Calculated properties

formula & symmetry & theory & remark & mixing energy relative to Fe$_{2}$Co and Fe$_{2}$Ni in the I4/mmm structure [meV atom⁻¹] \\
\hline
Fe$_{8}$Co$_{3}$Ni & C2/m & DFT-r2SCAN & doubtful: the cell and its end members may not have kept one structure & -1.583 \\